crystal & symmetry & case & theory & remark & result \\
\hline
In2TiZnN & P4/mmm & - & PBEsol+DMFT & - & maximum dynamically screened moment of a d shell in the paramagnetic state 0.344 μ_B; largest instantaneous d-electron local moment 1.630 μ_B; mass enhancement factor 1.269 \\
AgCu15Al4 & P4/mmm & Ge substitutional on Al (site 2 of 2), 25% Ge doping & SCAN+rVV10 & - & DOS near EF (about ±0.4 eV) 0.282 states/eV per atom \\
CaZn2Ga3 & P6/mmm & Ni substitutional on Zn, 1 of 12 replaced & HSE06 & - & energy of substitution -0.9 eV \\
VS & Pnma & (110) surface, 6.9 Å film & HSE06 & doubtful: it includes the strain energy of another functional's geometry & surface formation energy 1.3 J/m^2 \\
RuIn3 & - & (100)-oriented film, ~10 Å thick & r2SCAN & - & E_vac − EF 4.1 eV \\
BaPt2Al2 & P4/nmm & neutral vacancy on the Ba sublattice, supercell of 30 atoms & r2SCAN & - & mean radial shift ⟨Δr⟩ of the defect's first neighbours (negative if inward) -0.070 Å; maximum atomic displacement in the host lattice 0.160 Å \\
Rb3KC4O4 & Amm2 & - & SevenNet-0 (machine-learned potential) & - & mean atomic volume 22 Å^3/atom \\
Ca2Pd6Ga & C2/m & - & BEEF-vdW & - & formation energy -0.6 eV atom⁻¹ \\
La2Ag3CuAl4 & C222 & Ba substitutional on La, 1 of 6 replaced & AM05 & doubtful: it includes the strain energy of another functional's geometry & energy of substitution 1.1 eV \\
AgCd2TlS4 & I-42m & O substituting for S, 1 in 16 & r2SCAN & - & energy of substitution -0.2 eV \\
CdHg2SeTe2 & Imm2 & - & r2SCAN+D3(BJ)+SOC & - & calculated band-gap energy 0.0 eV \\
HfTa3Si2 & Fmm2 & neutral vacancy on the Si sublattice, supercell size: 36 atoms, reference: pure elements & PET-MAD-S 1.6 (machine-learned potential) & - & energy of formation 3.3 eV \\
LaZnAl & C2/m & - & r2SCAN & - & unit-cell edge length a 10.74 Å; unit cell dimension b 4.664 Å; lattice parameter c 7.679 Å \\
Nb5Bi (100) & Cmmm & thickness t = 9.2 Å & r2SCAN+SOC & - & E_vac − EF 4.4 eV \\
Cd2ZnSeTe2 (100) & I-4m2 & thickness t = 8.8 Å & rVV10 & doubtful: it includes the strain energy of another functional's geometry & surface formation energy 0.4 J/m^2 \\
RbSc5Se8 & C2/m & - & SOGGA & - & harmonic mean of the directional hole effective masses 0.326 m₀ \\
Cd6HgSe3Te4 & Imm2 & Sb substituting for Te (site 1 of 4), 1 in 8 & HSE06 & doubtful: it includes the strain energy of another functional's geometry & energy of substitution 2.0 eV \\
NaGaSi (11-20) & P63/mmc & thickness t = 8.2 Å & HISS & doubtful: it includes the strain energy of another functional's geometry & surface formation energy 1.0 J/m^2 \\
Zr2PtGe2 & P4/mbm & neutral vacancy on the Pt sublattice, supercell size: 30 atoms, reference: pure elements & revTPSS & doubtful: it includes the strain energy of another functional's geometry & energy of formation 2.7 eV \\
Fe2HfSi2 (010) & Pbcm & thickness t = 6.9 Å & r2SCAN & doubtful & magnetization M 0.3 μ_B/atom \\
Y2PdGe & Amm2 & (010) surface, 3.9 Å film & r2SCAN & - & average nearest-neighbour interatomic distance 2.695 Å; film thickness t from the outermost nuclear positions 2.585 Å; shortest interatomic distance 2.609 Å \\
Ta2WN3 (11-20) & P-6m2 & thickness t = 5.8 Å & HSE06 & - & DOS near EF (about ±0.2 eV) 0.386 states/eV per atom \\
Fe3PtNi4 & R-3m & neutral antisite Ni on the Fe sublattice, supercell of 32 atoms & PBEsol & - & DOS near EF (about ±0.4 eV) 1.076 states/eV per atom; spin polarisation near the Fermi level -51.61 %; net μ_spin per cell 41.07 μ_B; largest local spin magnetic moment μ_spin 2.685 μ_B \\
In6P2As3Sb & P3m1 & neutral antisite Sb on the In sublattice (site 3 of 6), supercell size: 36 atoms, reference: pure elements & PBEsol & doubtful & energy of formation 0.1 eV \\
beta-mercury tetraborate & - & neutral vacancy on the O sublattice (site 1 of 4), supercell of 48 atoms & DD-RSH-CAM & doubtful: the moment doesn't fit the electron count, so bands are partly filled on this k-mesh & calculated largest energy gap near the Fermi level 3.394 eV; calculated gap between the highest occupied and lowest unoccupied levels 0.000 eV; net μ_spin per cell 1 μ_B; largest local spin magnetic moment μ_spin 0.439 μ_B \\
BaFeTeO6 (11-20) & P312 & thickness t = 5.1 Å & PBEsol+DMFT & - & maximum dynamically screened moment of a d shell in the paramagnetic state 3.770 μ_B; largest instantaneous d-electron local moment 3.894 μ_B \\
Cs3CoH6 (110) & Fm-3m & thickness t = 6.2 Å & PBEsol & - & E_vac − E_VBM 2.0 eV \\
BaIn2Ga (010) & Amm2 & thickness t = 7.6 Å & r2SCAN & - & DOS near EF (about ±0.2 eV) 0.593 states/eV per atom \\
CaZn2GaAl (100) & I-4m2 & thickness t = 8.1 Å & LDA & doubtful: it includes the strain energy of another functional's geometry & surface formation energy 1.3 J/m^2 \\
BaLa2Co & P-3m1 & - & MACE-MPA-0 (machine-learned potential) & - & formation energy -0.1 eV atom⁻¹ \\
La5Ru2 & P-1 & Ir substitutional on Ru, 1 of 8 replaced & HSE06 & - & DOS near EF (about ±0.4 eV) 0.753 states/eV per atom \\
SrLaAgSe3 & P21/m & - & PBEsol & - & shortest interatomic distance 2.604 Å \\